Calculated properties

PBEsol ΔSCF on HSE06 geometries gives a Si atom (bonded to 1 H at 1.50 Å and 3 Si at 2.36 to 2.40 Å; bonded to the added H; 2.4 Å into the Si from the interface) at a Si vacancy with added 2 H (charge +1; spin moment 1 μB; 3.8 Å into the Si from the interface) in a stack of Si3N4 on Si(001) (remark: atoms' shifts narrowly missed their lab check; one small model of the interface; the mean of any spin-split line; the frozen core made Si's shifts 12% too large in test molecules) a Si 2p chemical shift relative to the same atom in the absence of the defect of 0.29 eV.
LC-ωPBE-D3(BJ)/SMD//B3LYP-D4 predicts that the rupture of the Si–N linkage of the Si(NH2)2-NH moiety in a ring-shaped silicon nitride model cluster, Si(NH2)2NH(SiH2NH), by H3PO4 in water (with 3 extra explicit water molecules and 1 M etchant, via a direct route with no adduct, other than the lowest route identified) (remark: this method missed its lab check; rough, as a constrained structure stands in for a saddle; ωB97M-V's Si-N barriers are far below those from measured etch rates) has a Gibbs free energy barrier at 25 °C (largest rise from the reactants or any preceding minimum) of 18.0 kJ mol⁻¹.
B3LYP-D4/C-PCM with 12 explicit outer waters gives aqueous [Zr(C2H4NO2)(OH)4]⁻ (octahedral, singlet, ligand bound by 1 amine N and 1 carboxyl O; ligand, in any protonation state: glycinate) a mean coordination bond length ⟨Zr–O(carboxyl)⟩ of 2.249 Å, a Zr–N(ligand amine) distance (mean) of 2.396 Å, a mean zirconium–oxygen distance for coordinated OH⁻ of 2.066 Å, a number of H-bonds donated by the solute to the outer waters of 6 and a number of H-bonds accepted from outer-shell waters of 8.
PW6B95-D3(BJ)//ωB97X-D3(BJ) gives the homogeneous gas reaction ZrF4 + H → ZrF3 + HF (abstraction by H) (remark: the same calculation in ωB97M-V missed its lab check on activation energies) a 298 K activation enthalpy for the doublet channel measured from the separated-reactant asymptote of 87.8 kJ mol⁻¹.
HSE predicts that the Zn_Si-V_Si complex in c-silicon (net magnetization 0 μB (q = 0), 1 μB (q = -1)) (remark: it has rearranged away from the named sites; such values missed their lab check) has an emission linewidth at 0 K for electron capture by the 0 charge state of 0.06 eV and an emission linewidth at 0 K for hole capture by the -1 charge state of 0.07 eV.
r²SCAN gives the Σ13 (320)[001] symmetric tilt grain boundary in rock-salt ZrN (remark: not checked against measurements) a W_sep (to plain, relaxed crystal faces) of 2.89 J m⁻² and a work of cohesion of the perfect crystal across the grain-boundary planes of 4.91 J m⁻².
r²SCAN gives tantalum (Ta) (Im-3m) (pulled along [111] under a steady isostatic pressure of 8 GPa, otherwise free to deform, stress and strain zeroed after pressurization) (remark: past the first instability in r2SCAN) an enthalpy change ΔH at a tensile strain of 22.5% of 345.2 meV per atom, an enthalpy change ΔH at a tensile strain of 25% of 413.0 meV per atom, an enthalpy change ΔH at a tensile strain of 27.5% of 485.1 meV per atom, an enthalpy change ΔH at a tensile strain of 30% of 560.6 meV per atom, an enthalpy change ΔH at a tensile strain of 32.5% of 637.9 meV per atom and an enthalpy change ΔH at a tensile strain of 35% of 716.5 meV per atom.
HISS gives a Si dangling bond (backed by three N) near the interface of SiO2 on Si3N4 (model 2) (at a depth of 2.4 Å in amorphous Si3N4 from interface 2) (remark: one site in one model; the same calculation in HSE06 missed its lab check) a U_eff (q = 0) of 1.64 eV.
r²SCAN predicts that Sc at the Al(111)/TiN(111) coincidence interface with Ti-terminated TiN (ground-state solute site, one solute per 0.90 nm² of interface, lattice-matched at 13:12 surface cells with a 16.1° twist, TiN strained by -1.7% and -1.7%) (remark: an idealized interface, with no sites tried inside the TiN) has a d_min(Sc-Al) at the Sc solute of 2.80 Å, a Bader charge of the Sc solute of 1.25 e, an on-site moment of the Sc solute by Hirshfeld population analysis of 0.00 μB and a site volume of the Sc solute from Voronoi tessellation of 17.0 Å³.
LC-ωPBE-D3(BJ)/SMD//B3LYP-D4 with no outer waters gives the formation of [WO2F2(OH)2]²⁻ from [WO3F(OH)]²⁻ and HF in aqueous solution (remark: not checked against measurements, and ωB97M-V/SMD's mean absolute error on binding constants is 8.1 log units) a common logarithm of the reaction equilibrium constant at 25 °C of 8.9.
r²SCAN predicts that the 18 In atoms in a-InGaZnO (In:Ga:Zn = 1:1:2) (non-defective cell, melt-quench realization 4) (remark: not checked against measurements; a learned potential made the glass) has a standard deviation of per-atom In 1s binding-energy shifts in the initial-state approximation of 0.27 eV, a lowest In 1s core-electron binding energy (CEBE) shift from the site average in the initial-state picture of -0.56 eV and a maximum initial-state In 1s binding-energy shift relative to the mean over these atoms of 0.67 eV.
LAK ΔSCF on r²SCAN geometries predicts that a Ga atom (neighbours O at 1.82, 1.84, 1.85 and 1.87 Å; nearest metal Ga at 3.16 Å) in a-InGaZnO (In:Ga:Zn = 2:2:1) (non-defective cell, melt-quench realization 3) (remark: not checked against measurements; a learned potential made the glass) has a Ga 2p XPS binding energy shift vs. the mean over Ga atoms in the defect-free film of -0.18 eV.
transition-state theory on optB88-vdW//r²SCAN+rVV10 predicts that the reaction O-H* + MoF6 → O-MoF5* + HF at a full inhibitor layer of bis(dimethylamino)dimethylsilane (bound by SiMe2(NMe2)2 + H* → SiC4H12N* + C2H7N; 2.1 per nm²) on amorphous SiO2 with 4.1 OH per 100 Å² of surface (supercell area 1.45 nm², p_gas = 10 Pa) (remark: not checked against measurements; one patch of a glass that a learned potential made; the slab has a lower form; with estimated vibrations) has a log10 of the net turnover frequency in s⁻¹ at 250 °C, neglecting competing reactions of -6.1, a log10 of the net turnover frequency in s⁻¹ at 400 °C, neglecting competing reactions of -4.9 and a log10 of the net turnover frequency in s⁻¹ at 550 °C, neglecting competing reactions of -4.0.
ωB97X-D3(BJ) predicts that gaseous SH(NEtMe) (name: (ethylmethylamido)hydridosulfur) has a Hirshfeld charge on S of -0.01 e, a Hirshfeld partial charge on the terminal hydrogen bound to the central sulfur of 0.04 e and a Hirshfeld partial charge on the ethylmethylamino group of -0.03 e.
r²SCAN with HSE06 band edges predicts that the point defect Ti_Hf in ordered Hf0.5Zr0.5O2 (P-1) (ordered compound, μi set to the pure elements) (remark: not checked against measurements) has a ΔHf (EF = E_VBM + Eg/2) of 1.86 eV and a most stable charge state with the Fermi level at midgap of 0.00 e.
harmonic transition-state theory on r²SCAN+rVV10//rev-vdW-DF2 gives the reaction Ni(CH2CHCH2)(Cp)* + H* → Ni(CH2CHCH2)* + CpH* on Si-terminated NiSi2(111) (remark: the same calculation in rev-vdW-DF2 missed its lab check on barriers; the path may rise further; only an estimate, as no saddle converged) a base-10 logarithm of the per-site forward rate constant in s⁻¹ at 200 °C and unit coverages of 2.0, a base-10 logarithm of the per-site forward rate constant in s⁻¹ at 300 °C and unit coverages of 4.0, a base-10 logarithm of the per-site forward rate constant in s⁻¹ at 400 °C and unit coverages of 5.5 and a 300 °C reverse rate constant per site at unit coverages, log10(k/s⁻¹) of -8.1.
r²SCAN+rVV10 gives antipolar o-Hf0.5Zr0.5O2 (Pbca) doped with 3.12 cat.% Ga and with F on 1.56% of the anion sites (σ = 0, single SQS configuration, Zr16Hf15GaO63F) an effective coordination of O atoms of 3.5, an average bond distance of O to its bonded neighbors of 2.136 Å, an effective coordination of F atoms of 2.6 and an average bond distance of F to its bonded neighbors of 2.197 Å.
HSE06 on r²SCAN geometries gives an O atom (bonded to 3 Zn; 3.53 Å from the defect) at an O vacancy (charge 0; the missing O was bonded to 3 In and 1 Zn; nearest metals In at 1.2 Å, Zn at 2.1 Å, In at 2.3 Å, In at 3.1 Å and In at 3.2 Å) in amorphous In-Zn oxide (In:Zn = 1:2) (remark: such values missed their lab check; a learned potential made the glass; the structure isn't a minimum in HSE06) a ¹⁷O quadrupole coupling constant (C_Q) of 5.13 MHz.
DFT-LDA gives t-HfO2:Sr (P42/nmc) with 6.25% Sr on the cation sublattice and 3.12% charge-compensating V_O on the O sublattice (lattice-matched to the polar phase's (111) plane under 0% biaxial strain, own minimum-energy orientation, cation disorder from a single Hf30Sr2O62 SQS) (remark: not checked against measurements; the tetragonal cell is distorted, and is tetragonal only on average) a smallest pseudocubic lattice constant of 5.053 Å, a length of the middle pseudocubic axis of 5.075 Å and a largest pseudocubic lattice parameter of 5.103 Å.
r²SCAN ΔSCF predicts that an O atom (of a hydroxyl; neighbours Zn at 1.96 Å (which has 4 O), Zn at 2.06 Å (4 O), In at 2.27 Å (6 O); H at 1.007 Å; 1.01 Å from the defect) at interstitial H (charge -1; as a hydroxyl; nearest metals In at 2.3 Å, Zn at 2.4 Å, Zn at 2.6 Å, In at 2.7 Å and Zn at 2.7 Å) in amorphous In-Zn oxide (In:Zn = 1:3) (remark: a learned potential made the glass; it may ionize in a larger cell; metals trap two of the electrons, and in HSE06 such forms are almost never as stable as charge +1; without the cell's charged background, about 0.2 eV higher per unit of positive charge) has an O 1s XPS binding energy shift vs. the mean over O atoms in the defect-free film of 1.75 eV.
transition-state theory on PBEsol with r²SCAN+rVV10's prefactor predicts that a single Cu adatom on W(110) with Ni in a quarter of its top layer (remark: not checked against measurements; the added element's arrangement is assumed) has a jump rate per path along the easiest diffusion direction at 25 °C of 1400 s⁻¹, a jump rate per path along the easiest diffusion direction at 100 °C of 100000 s⁻¹, a jump rate per path along the easiest diffusion direction at 250 °C of 1.3e+07 s⁻¹ and a jump rate per path along the easiest diffusion direction at 400 °C of 2e+08 s⁻¹.
r²SCAN+rVV10 gives one Ta atom on free-standing pristine monolayer 1T-HfS2 (at the transition state for passing through) a d⊥ from the sheet mid-plane of 0.12 Å, a Bader charge of Ta of 1.51 e, a shortest Ta–S interatomic distance of 2.36 Å, a shortest Ta–Hf interatomic distance of 2.69 Å and a distortion energy of the sheet of 6.77 eV.
LAK on r²SCAN geometries gives an O atom (bonded to 2 In and 2 Zn at 1.98 to 2.13 Å) in amorphous InGaZnO4 (cooled at 270 K/ps) (defect-free, quenched sample 4) (remark: such values missed their lab check; a learned potential made the glass) a ¹⁷O quadrupole coupling constant (C_Q) of -1.25 MHz.
DFT-LDA predicts that Ti-site-substituted SrTiO3 in the perovskite structure (1 Hf per 4 f.u.) (-3% biaxially strained (001) layer, P4 symmetry, pseudocubic setting with a ≤ b, single domain, fixed cell at 0 K) (remark: the same calculation in r2SCAN+rVV10 missed its lab check; for one orientation of the dopants; the cell is polar, so this may be a frozen ferroelectric's response; omits the quantum motion that keeps real SrTiO3 non-polar) has a relative permittivity normal to the film between −1 and +1 MV/cm of 39.8, an induced out-of-plane polarisation at a field of 1 MV/cm, in the stiffer sense of 3.29 μC/cm2 and an ESD (1 MV/cm, field normal to film, stiffer sense) of 1.61 J/cm³.
CCSD(T)//ωB97X-D3(BJ) gives gas-phase SiOF fragmenting into SiF and atomic oxygen (remark: not checked against measurements) a bond dissociation energy at 0 K of 5.62 eV.
r²SCAN+rVV10 predicts that the C11b MoSi2(110) / one sheet of h-BN / C11b MoSi2(110) junction (listed from the bottom up, matched at 1:3:1 surface cells, strained by up to 2.2%, close-packed rows parallel, taking the sheet's zigzag rows) (remark: an idealized interface) has an interlayer spacing (between the lower MoSi2 and the h-BN) of 2.74 Å, a shortest Si-B distance (between the lower MoSi2 and the h-BN) of 3.07 Å, a shortest Si-N distance (between the lower MoSi2 and the h-BN) of 2.74 Å, a shortest Mo-B distance (between the lower MoSi2 and the h-BN) of 3.08 Å and a shortest Mo-N distance (between the lower MoSi2 and the h-BN) of 2.58 Å.
HSE06 on r²SCAN geometries gives an O atom (bonded to 2 In, 1 Ga and 1 Zn; 3.52 Å from the defect) at an O vacancy (charge 0; the missing O was bonded to 2 In, 1 Ga and 1 Zn; nearest metals In at 1.7 Å, Zn at 1.9 Å, In at 2.5 Å, Ga at 2.6 Å and Zn at 3.5 Å) in a-InGaZnO (In:Ga:Zn = 4:2:3) (remark: such values missed their lab check; a learned potential made the glass; it may ionize in a larger cell) a ¹⁷O quadrupole coupling constant (C_Q) of -1.42 MHz.
r²SCAN ΔSCF on r²SCAN+rVV10 geometries predicts that a surface Mo atom (bonded to 10 Mo, and to O of the adsorbate; 0.2 Å above the adsorbate-free surface's top heavy atom; one of 2 alike) beside intact adsorbed W(CO)6 on pristine Mo(110) (surface coverage 0.89 nm⁻²) (remark: its lab check passed, but had no case like this; partly dissociated, with a bond stretched by over 18%) has a Mo 3d5/2 core-electron binding energy (CEBE) from EF on a scale anchored to one measured line of 227.80 eV, a Mo 3d5/2 binding energy shift relative to the substrate peak of -0.10 eV, a Mo 3d5/2 CLS in the initial-state approximation, relative to the substrate peak of 0.06 eV and a Mo 3d5/2 XPS shift due to final-state effects, measured from the substrate's own peak of -0.16 eV.
r²SCAN predicts that the (1 1 1) surface of barium fluoride (BaF2) (Fm-3m) (fluorite-type structure, 17.9 Å slab, relaxed in the 1×1 cell, cut between atomic planes 1.79 Å apart, with F outermost on both sides, for the outermost F atom) has an atomic displacement along the outward surface normal from the bulk-truncated position of -0.11 Å, a displacement parallel to the surface from the ideal bulk site of 0.00 Å, a Bader charge of -0.86 e and a d_min(F-Ba) of 2.653 Å.
GGA-PBEsol gives P21/c HfO2 co-doped with 12.5% Nb on the cation sublattice and 6.25% N on the anion sublattice (σ = 0, single SQS configuration, Hf28Nb4O60N4) (remark: not checked against measurements) an energy relative to the polar o-phase (Pca2_1) of -71.4 meV per formula unit.
r²SCAN+rVV10 predicts that one Sb atom on a free-standing h-BN monolayer with a four-atom vacancy (one N atom plus its three nearest neighbors removed) (adsorption minimum, periodically repeated 68-atom sheet) has an E_HOMO − E_vac (atom side) of -5.80 eV and an ε_LUMO relative to E_vac on the atom's side of -4.90 eV.
HSE06 ΔSCF on r²SCAN geometries predicts that an O atom (neighbours Ga at 1.88 Å (which has 4 O), Ga at 2.02 Å (5 O), In at 2.15 Å (6 O), In at 2.40 Å (6 O); 2.6 Å from the defect) at an O vacancy (charge +2; the missing O was bonded to 2 Ga and 1 Zn; nearest metals Zn at 2.0 Å, Ga at 2.2 Å, Ga at 2.3 Å, Ga at 2.5 Å and Ga at 3.3 Å) in a-InGaZnO (In:Ga:Zn = 2:1:1) (remark: not checked against measurements; a learned potential made the glass; without the cell's charged background, about 0.2 eV higher per unit of positive charge) has an O 1s XPS binding energy shift vs. the mean over O atoms in the defect-free film of 0.68 eV.